{"compound": "wurtzite GaN", "space_group": "P63mc", "system": "Cu on Ga's site, neutral, 2 unpaired electrons", "method": "HSE06", "remark": "its small supercell probably lowers the symmetry; rough, as its electronic state depends on the k-points", "on-site force constant of Cu (softest direction) [eV/Å²]": 8.1, "on-site force constant of Cu (intermediate direction) [eV/Å²]": 9.2, "on-site force constant of Cu (stiffest direction) [eV/Å²]": 13.7}
{"compound": "rutile germanium(IV) oxide", "space_group": "P42/mnm, #136", "system": "Ni_Ge, charge -1, spin 1/2, about D2h symmetry, nucleus: O with 2 Ge at 1.85 to 1.88 Å and 1 Ni at 1.88 Å, 1.88 Å from the atom with the most spin, mean of 4 alike", "method": "DD-PBE0 on HSE06 geometries", "isotropic ¹⁷O hyperfine coupling a [MHz]": -12.4, "axial ¹⁷O hyperfine coupling b (A∥ = a + 2b) [MHz]": 0.91, "quadrupole coupling eQVzz/h of ¹⁷O [MHz]": 8.98, "net spin on the atom (in its Voronoi cell) [electrons]": -0.014}
{"compound": "surface obtained by adding 1.7 HCl units per nm² to clean Si(100) with p(2×2) dimer buckling", "system": "recoil ejection of SiCl from the surface, COM kick to SiCl along the outward normal, E_recoil = 9.443 eV, 3 Si-Si bonds to slab, group's Si at depth 1.94 Å from topmost atom, A_cell = 1.18 nm², T = 0 K, one run", "method": "r2SCAN molecular dynamics", "gain in potential energy (at 124 fs) [eV]": 7.02, "gain in potential energy (at 168 fs) [eV]": 7.22}
{"compound": "hydroxylated bixbyite In2O3(111), with 3.4 bridging OH per nm²", "system": "reaction O-SnMe(NMe2)2* + H2O → O-SnMe(NMe2)(OH)* + HNMe2 (co-reactant's ligand exchange; following O-H* + SnMe(NMe2)3 → O-SnMe(NMe2)2* + HNMe2; the grafted Sn is bonded to one O of the surface), 1.78 nm² cell", "method": "RPBE//r2SCAN+rVV10", "remark": "r2SCAN+rVV10 missed its lab check on barriers; the barrier may be largely the molecule's release from another site", "activation barrier (from the adsorbed state) [eV]": 0.53, "transition-state energy (relative to the separated reactants) [eV]": 0.33, "reverse barrier (from the adsorbed products) [eV]": 0.55, "overall barrier (largest rise from any state to a later one, desorption included) [eV]": 0.53}
{"compound": "germanium dangling bond with two Si back-bonds and one Ge back-bond near the SiO2/Si0.5Ge0.5(001) interface, Si0.5Ge0.5 relaxed", "system": "0.5 Å into the Si0.5Ge0.5 from interface 2, total charge 0, reaction: Ge• + HCl → Ge-Cl + H", "method": "HISS + transition-state theory with a kT/h prefactor", "remark": "one path at one site in one model; a route with other bond changes is lower; the released atom ends up bonded, not free; not checked against measurements", "log10 of the zero-point-corrected forward rate per second (at 125 °C)": 4.2, "log10 of the zero-point-corrected forward rate per second (at 400 °C)": 8.0, "log10 of the zero-point-corrected reverse rate per second (at 125 °C)": -3.4, "log10 of the zero-point-corrected reverse rate per second (at 400 °C)": 3.5}
{"compound": "ZnSe (zinc monoselenide)", "system": "Ag_Zn, most stable configuration of each charge state", "method": "DD-r2SCAN", "remark": "not checked against measurements", "isotropic principal value of the elastic dipole (positive if it expands the crystal) (charge -1, Fermi level at the valence band top) [eV]": 3.0}
{"compound": "intermediate in the gas-phase ligand-exchange reaction Mo(CH2CHCH2)4 + AlH3 → MoH(CH2CHCH2)3 + AlH2(CH2CHCH2)", "system": "total spin 0, having both the existing and the new bonds", "method": "PW6B95-D3(BJ)//ωB97X-D3(BJ)", "remark": "not checked against measurements", "enthalpy at 298 K relative to the separated reactants [kJ/mol]": -73.7}
{"compound": "freestanding Hf0.5Zr0.5O2 membrane with (110) faces and 8 cation layers, derived from the monoclinic P21/c polymorph", "system": "alternating Hf and Zr planes, 3 O adsorbed as peroxide on each surface per 38 Å² cell", "method": "LDA on r2SCAN+rVV10 geometries", "remark": "not checked against measurements", "surface energy (mean of both faces, relative to the crystal and free O2 at 0 K) [J/m²]": 1.77, "energy relative to the bulk monoclinic (P21/c) phase and free O2 at 0 K [meV per cation]": 526.5, "energy of the crystal that it was cut from relative to the bulk monoclinic (P21/c) phase [meV per cation]": 0.3, "energy change from the bare film (per O added as a peroxide, taking up O2, negative if favorable) [eV]": 0.101, "magnitude of the difference between its faces' vacuum levels [eV]": 0.45}
{"compound": "diffusion of the pair of substitutional B and a vacancy on Si sites along the coincidence interface of tetragonal MoSi2(110) with Ta-terminated WC-type TaN(0001)", "system": "periodic interface cell with 4:9 surface cells, 0.1° between the lattices, TaN strain 2.8% × 2.5%", "method": "PBEsol", "remark": "the same calculation in r2SCAN missed its lab check; an idealized interface", "segregation energy from the same defect in bulk MoSi2 (negative if bound) [eV]": -2.32}
{"compound": "amorphous SiO2 with 4.1 OH per nm²", "system": "reaction O-H* + O-Mn(iPr-amd)* → (O)2Mn* + HiPr-amd (later ligand exchange; following O-H* + Mn(iPr-amd)2 → O-Mn(iPr-amd)* + HiPr-amd; the grafted Mn is bonded to one O and one OH of the surface; iPr-amd = N,N'-diisopropylacetamidinato), 1.45 nm² cell", "method": "ωB97M-V//r2SCAN+rVV10", "remark": "not checked against measurements; one patch of a glass that a learned potential made", "reaction energy (to the separated products, at the best site found) [eV]": 1.05}
{"compound": "zircon (ZrSiO4)", "system": "P_Si, charge -2, spin 1/2, about C1 symmetry, nucleus: Zr with 8 O at 2.10 to 2.34 Å, 3.1 Å from the atom with the most spin", "method": "r2SCAN on HSE06 geometries", "remark": "this charge is never the stable one", "quadrupole coupling eQVzz/h of ⁹¹Zr [MHz]": 33.4, "net spin on the atom (in its Voronoi cell) [electrons]": 0.043}
{"compound": "Rh(C2H4)2(acac) adsorbed on Rh(211) precovered with 7.9 O per nm²", "system": "1.78 nm² cell, acac: acetylacetonate", "method": "rev-vdW-DF2", "remark": "the surface itself rearranges", "shortest bond from adsorbate C to surface Rh [Å]": 2.19, "longest Rh-C bond length within the adsorbate [Å]": 2.14, "longest C-C bond length within the adsorbate [Å]": 1.50, "longest Rh-O bond length within the adsorbate [Å]": 2.08, "longest C-O bond length within the adsorbate [Å]": 1.27}
{"compound": "reaction 1/3 Ru(s) + RuH2(PF3)4(g) → 2/3 Ru2P(s) + 10/3 PF3(g) + 2 HF(g)", "method": "r2SCAN+rVV10//rev-vdW-DF2", "remark": "this method missed its lab check, putting depositions too far uphill", "reaction free energy with each gas at 1 bar (200 °C) [eV]": -0.18}
{"compound": "TiN (titanium(III) nitride)", "space_group": "Fm-3m, #225", "system": "close-packed step with a square microfacet (A-step) on the Ti termination of the (111) surface, unreconstructed single-layer step, vicinal (335) surface, terrace width 9.5 Å, most stable edge termination in PBEsol at mid-range chemical potentials, lowest-coordinated atom 3-fold N, excess of 1.3 N atoms per period relative to bulk plus terraces, for the 5-fold coordinated Ti atom (cutoff 2.53 Å)", "method": "PBEsol", "outward displacement from the bulk site (normal to the vicinal surface) [Å]": 0.05, "mean change in its bond lengths from the bulk [%]": -2.4, "centre of its occupied d states (relative to the Fermi level) [eV]": -3.34}
{"compound": "monoclinic zirconium(IV) oxide", "space_group": "P21/c, #14", "system": "La_Zr-H_i pair, charge -1, spin 1/2, about C1 symmetry, nucleus: Zr with 7 O at 2.14 to 2.23 Å and 1 H at 2.37 Å, with the most spin", "method": "DD-PBE0 on HSE06 geometries", "remark": "hardly checked against measurements for such a metal; this charge is never the stable one; the orbital term is left out, and may be large; the isotropic part lacks core polarization", "axial ⁹¹Zr hyperfine coupling b (A∥ = a + 2b) [MHz]": -12.1}
{"compound": "free sheet of graphene", "system": "one impact of a neutral 15 eV Ar atom, incident along the normal, aimed at a point 0.1 Å from the highest C atom, on a line that passes 0.10 Å from C at the top and 1.36 Å from C at the top, slab at 0 K, depths below the host's highest atom, negative above it", "method": "r2SCAN molecular dynamics", "remark": "one trajectory, not a mean", "kinetic energy of the slab (at 140.4 fs) [eV]": 7.55}